DFT results

1. orthorhombic Zr$_4$O$_7$F (Imm2, No. 44): r²SCAN volume per atom 13.2 Å³/atom
2. Sc5Zr2AlC6O2 (I4/mmm): r²SCAN bulk modulus K 189 GPa